Simulation summary

Task: estimate the DFT-LDA result for SiO2 (I41/amd).
Answer: calculated E_gap 5.97 eV
In the lab, SiO2 (quartz, P3121) shows a band gap of 9.0 eV (approximate).

Q: What does PET-MAD-S 1.6 (machine-learned potential) give for PbGe₇ (Amm2)?
A: The B_0 is 54 GPa.

Task: estimate the RPBE result for C₃Si (P4̄m2) (under biaxial strain of -2% in the (001) plane).
Answer: average volume per atom 7.9 Å³ per atom

Q: What does PBE+D3 give for Zn3Bi2S2Cl8 (C2/m) (remark: without LO-TO splitting)?
A: The highest Γ-point phonon frequency is 390 cm-1.

Task: estimate the rev-vdW-DF2 result for Ge₂Ga₂O₅ (P3̄m1) (at p = 1 GPa).
Answer: average volume per atom 11.7 Å³ per atom

Task: estimate the GGA-PBEsol result for wurtzite boron nitride (uniaxially strained by +3% along [112̄0], zero transverse strain).
Answer: lowest Γ-point phonon frequency excluding acoustic modes (imaginary reported as negative) 464.5 cm-1 and average high-frequency dielectric constant 4.672
When unstrained BN (cubic) is measured, the electronic permittivity is 4.5 (polycrystal, 298 K, hot-pressed compact of crystallites, infrared reflectivity oscillator analysis).

Task: estimate the GGA-PBEsol result for ordered In₀.₂₅Sc₀.₅Al₀.₂₅N (P4̄m2).
Answer: static dielectric constant 12.0

Q: What does r²SCAN give for ordered Mo₀.₅W₀.₅O₃ (P4mm) (under biaxial strain of +1.5% in the (001) plane)?
A: The calculated E_g^dir is 0.449 eV.